Crystal & Space group & System & Method & Remark & Imaginary refractive index (589 nm) \\
\hline
tetragonal PbGaV$_{4}$ & No. 123 & - & DFT (r2SCAN) & doubtful: two programs disagree under PBEsol & 2.789 \\
monoclinic Ag$_{4}$C$_{4}$N$_{4}$Te$_{3}$S & No. 6 & - & DFT (r2SCAN) & doubtful & 0.065 \\
rhombohedral CsBrI$_{6}$ & No. 166 & - & hybrid DFT (HSE06) & doubtful & 0.117 \\
orthorhombic HgAg$_{2}$GeS$_{2}$Te$_{2}$ & No. 39 & - & DFT (PBEsol) & doubtful: two programs disagree under PBEsol & 1.170 \\
monoclinic As$_{4}$Se$_{2}$S$_{3}$ & No. 15 & -2.4% uniaxial strain along [100] & rev-vdW-DF2 & doubtful & 1.660 \\
orthorhombic Bi$_{2}$BaS$_{4}$ & No. 63 & on the lattice of SrBi2S4 & DFT (PBEsol) & doubtful & 0.864 \\
orthorhombic Pb$_{4}$SSe$_{2}$Te & No. 67 & - & DFT (PBEsol) & doubtful & 3.729 \\
CrRuFeGa & F-43m & - & DFT (r2SCAN) & doubtful: two programs disagree under PBEsol & 3.907 \\
cubic TaSn$_{2}$AlO$_{6}$ & No. 225 & - & hybrid DFT (HSE06) & doubtful & 0.000 \\